Simulation summary

Compound & Symmetry & Theory & Result \\
\hline
FrLiHgTeSe & No. 20 & r2SCAN & Te–neighbour distance averaged over the 4 closest atoms 2.887 Å \\
Sn2Bi2TeS4 & Cm & r2SCAN & Te–neighbour distance averaged over the 4 closest atoms 3.120 Å; S–neighbour distance averaged over the 4 closest atoms 2.823 Å \\
BeMgCd$_{2}$TeSe$_{3}$ & No. 8 & r2SCAN & Te–neighbour distance averaged over the 4 closest atoms 2.689 Å; Se–neighbour distance averaged over the 4 closest atoms 2.555 Å \\
Ti4As4TeSe3 & C2 & r2SCAN & Te–neighbour distance averaged over the 4 closest atoms 2.781 Å; Se–neighbour distance averaged over the 4 closest atoms 2.702 Å \\
Au$_{2}$Ga$_{2}$Te$_{3}$Se & No. 5 & r2SCAN & Te–neighbour distance averaged over the 4 closest atoms 2.682 Å; Se–neighbour distance averaged over the 4 closest atoms 2.566 Å \\
LiCd2InTe3Se & Cm & HSE06 & Te–neighbour distance averaged over the 4 closest atoms 2.810 Å; Se–neighbour distance averaged over the 4 closest atoms 2.638 Å \\
Be$_{2}$Zn$_{2}$TeS$_{3}$ & No. 6 & r2SCAN & Te–neighbour distance averaged over the 4 closest atoms 2.447 Å; S–neighbour distance averaged over the 4 closest atoms 2.265 Å \\
Cd3Te2Se & Cmc21 & r2SCAN & Te–neighbour distance averaged over the 4 closest atoms 2.837 Å \\
Mg$_{5}$ZnTeS$_{2}$Se$_{3}$ & No. 1 & r2SCAN & Te–neighbour distance averaged over the 4 closest atoms 2.736 Å \\
CdHg2ZnTe4 & Cm & r2SCAN & Te–neighbour distance averaged over the 4 closest atoms 2.796 Å \\
Mg$_{2}$HgZnTe$_{2}$S$_{2}$ & No. 42 & r2SCAN & Te–neighbour distance averaged over the 4 closest atoms 2.732 Å \\
Hg2Pb2TeSe3 & Fmm2 & r2SCAN & Te–neighbour distance averaged over the 4 closest atoms 2.995 Å \\
Cd$_{4}$Hg$_{2}$Se$_{2}$TeS$_{3}$ & No. 5 & HSE06 & Te–neighbour distance averaged over the 4 closest atoms 2.793 Å; S–neighbour distance averaged over the 4 closest atoms 2.576 Å \\
MgCuInTe2S & Cm & r2SCAN & Te–neighbour distance averaged over the 4 closest atoms 2.710 Å; S–neighbour distance averaged over the 4 closest atoms 2.490 Å \\
Hg$_{2}$Pb$_{2}$Te$_{3}$Se & No. 42 & r2SCAN & Te–neighbour distance averaged over the 4 closest atoms 3.002 Å \\
monoclinic Cu2HgSnTe3Se & Cm & r2SCAN & Te–neighbour distance averaged over the 4 closest atoms 2.699 Å; Se–neighbour distance averaged over the 4 closest atoms 2.553 Å \\